Computed values

Q: What does mBEEF give for Co2Ge (P4/nmm)?
A: The DOS within ~0.4 eV of E_F is 0.684 states/eV per atom, the DOS spin polarization near E_F is -48.58 % and the maximum spin magnetic moment on a single atom is 1.336 μB.

Q: What does HISS give for In substituting for Al in Cr4AlB6 (Cmmm) (1 of 4 replaced)?
A: The DOS within ~0.4 eV of E_F is 0.217 states/eV per atom.

Q: What does vdW-DF-C09 give for Mo3ReS7Te (Pm)?
A: The DOS within ~0.4 eV of E_F is 0.283 states/eV per atom and the maximum spin magnetic moment on a single atom is 0.001 μB.

Q: What does DFT (r2SCAN) give for a neutral Cu vacancy (next to 7 Al and 5 Cu) in AgCu2Al5 (Cm) (24-atom supercell)?
A: The DOS within ~0.4 eV of E_F is 0.294 states/eV per atom.

Q: What does DFT-PBEsol give for a neutral Ir vacancy in Ti3Ir2Pd (P4/mmm) (24-atom supercell)?
A: The DOS within ~0.4 eV of E_F is 1.017 states/eV per atom.

Q: What does DFT (LDA) give for Pb substituting for Mg in MgLaNi2As2 (C2/m) (1 of 4 replaced)?
A: The DOS within ~0.4 eV of E_F is 0.547 states/eV per atom.

Task: estimate the DFT (r2SCAN) result for neutral antisite Rh on the Mo sublattice in Mo2RhPt (P4/mmm) (32-atom supercell).
Answer: DOS within ~0.4 eV of E_F 0.737 states/eV per atom

Q: What does hybrid DFT (HSE06) give for Ga substituting for Si in W2Si (Fddd) (1 of 12 replaced)?
A: The DOS within ~0.4 eV of E_F is 0.371 states/eV per atom.

Task: estimate the DFT-PBEsol result for Nb11ReAl4 (Immm) (dopants on nearby sites).
Answer: DOS within ~0.4 eV of E_F 1.109 states/eV per atom and pair binding energy (negative = bound) -0.019 eV

Q: What does HSEsol give for Hf5NbIn2 (C2/m)?
A: The DOS within ~0.4 eV of E_F is 0.604 states/eV per atom.

Q: What does DFT-PBEsol give for Zn substituting for Ge in Cu2GeS3 (Imm2) (1 in 5)?
A: The DOS within ~0.4 eV of E_F is 0.302 states/eV per atom.

Q: What does WC give for V6IrAl (Pm-3)?
A: The DOS within ~0.4 eV of E_F is 1.005 states/eV per atom.